Calculated properties

Q: What does Meep, on r2SCAN give for TaIrAl (space group Cmcm, no. 63)?
A: The photomask dense-line image contrast is 96.5 % and the reticle-induced offset in best focus between two pitches is 5.2 nm.

Task: estimate the Meep, on r2SCAN result for Co5Pt2 (space group C2/m).
Answer: photomask dense-line image contrast 94.3 % and reticle-induced offset in best focus between two pitches 11.2 nm